Simulation summary

1. Sc5RuAu4 (P4/mmm, No. 123): SOGGA density of states within about 0.4 eV of the Fermi energy 0.723 states/eV per atom
2. LiMg3Rh4Zn4 (Cm, No. 8): r2SCAN+SOC density of states within about 0.4 eV of the Fermi energy 0.316 states/eV per atom
3. La2Au3Zn4Ga (P-4m2, No. 115): r2SCAN+SOC density of states within about 0.4 eV of the Fermi energy 0.571 states/eV per atom
4. Cu2In3 (P-3m1), Zn substituting for In (11-fold site), 1 in 18: N12 density of states within about 0.4 eV of the Fermi energy 0.338 states/eV per atom
5. La2Pd4GaAs3 (C222, No. 21), gold replacing palladium (site 3 of 3), site fraction 1/12: MS-PBEl density of states within about 0.4 eV of the Fermi energy 0.435 states/eV per atom
6. Y2Cr2CSi2 (C2/m, No. 12), neutral chromium-on-yttrium antisite defect, 28-atom host supercell: SCAN+rVV10 (remark: doubtful: the cells may be in different spin or electronic states, so their differences needn't come from the stated change) density of states within about 0.4 eV of the Fermi energy 0.443 states/eV per atom
7. cubic TiAl3, lead replacing titanium, with 25% lead: HSE12s density of states within about 0.4 eV of the Fermi energy 0.377 states/eV per atom
8. NiAgCu2In2 (P3m1, No. 156), cadmium replacing silver, site fraction 1/6: HSEsol density of states within about 0.4 eV of the Fermi energy 0.251 states/eV per atom